- La,Ta co-doped antipolar orthorhombic Pbca Hf0.5Zr0.5O2 with 6.25% La and 6.25% Ta on the cation sites, clamped to the polar phase's (001) plane at -2% biaxial strain, in its own lowest orientation, one quasi-random Hf14Zr14La2Ta2O64 cell: HSE06 on r2SCAN+rVV10 geometries (remark: not checked against measurements) HOMO energy relative to the polar Pca2_1 film, anion-aligned -0.07 eV, conduction band minimum relative to that of the polar Pca21 film (aligned at the anions) -0.19 eV
- tetragonal (P42/nmc) HfO2 with Ti on 6.25% of the cation sites, clamped to the polar phase's (001) plane at 0% biaxial strain, in its own lowest orientation, one quasi-random Hf30Ti2O64 cell: HSE06 on r2SCAN+rVV10 geometries (remark: not checked against measurements; the tetragonal cell is distorted, and is tetragonal only on average) HOMO energy relative to the polar Pca2_1 film, anion-aligned -0.13 eV, conduction band minimum relative to that of the polar Pca21 film (aligned at the anions) 0.26 eV
- gadolinium-doped HfO2, monoclinic P21/c polymorph, 6.25% cation-site substitution, 1.56% of O sites vacant as compensation, clamped to the polar phase's (111) plane at +1% biaxial strain, in its own lowest orientation, one quasi-random Hf30Gd2O63 cell: HSE06 on r2SCAN+rVV10 geometries (remark: not checked against measurements; the monoclinic phase is strongly distorted; 4f levels left out) HOMO energy relative to the polar Pca2_1 film, anion-aligned -0.09 eV, conduction band minimum relative to that of the polar Pca21 film (aligned at the anions) 0.56 eV